Pb2CdS2Se [Imm2], +2.25% shear strain between [001] and [100] by r2SCAN -> computed energy band gap 0.8 eV
CoIr3Ge2 [P-6m2], at 8 GPa by r2SCAN -> computed energy band gap 0.0 eV